Crystal; Symmetry; Case; Method; Remark; Formation energy per atom [eV atom⁻¹]; measured
LaScOS2; P4/nmm; -; DFT-LDA; doubtful: it includes the strain energy of another functional's geometry; -2.67; -
Ag2AuSn; P3m1; -; r2SCAN meta-GGA; -; 0.11; -
KSbTe2; R3m; -; PET-OMat-S (machine-learned potential); -; -0.52; -
ScZr7; Immm; -; DFT (PBEsol); -; -0.01; -
V2SiN2S2; P-6m2; -; PET-MAD-S 1.6 (machine-learned potential); -; -1.00; -
Mn5Fe; Cmmm; -; r2SCAN meta-GGA; doubtful: the run may have ended in a false, metastable or unconverged electronic or spin state; 0.19; -
Ag2Co5Cu; Cmmm; -; DFT (PBEsol); -; 0.36; -
Hf8FeCoZn2; I4/mmm; -; PET-OMat-S (machine-learned potential); -; -0.20; -
NaVN2; Fd-3m; -; PET-MAD-S 1.6 (machine-learned potential); -; -0.69; -
B5AlP5As; P3m1; -; r2SCAN meta-GGA; -; -0.30; -
Hf5WZn2; I4/mmm; -; HSE06 hybrid DFT; -; 0.00; -
4H-SiC; P63mc; started as P63mc (form 2); DFT (PBEsol); -; -0.27; formation enthalpy = -66.6 kJ/mol (4H)
RaMgAsH; P3m1; -; HSE06 hybrid DFT; -; -0.86; -
Au3TaTe4; P-42m; -; r2SCAN meta-GGA; -; -0.09; -
ZnHg3Se2Te2; Cmm2; -; HSE06 hybrid DFT; doubtful: it includes the strain energy of another functional's geometry; -0.38; -
Sc2Fe17; R-3m; -; HSE06 hybrid DFT; doubtful: it includes the strain energy of another functional's geometry; 0.17; -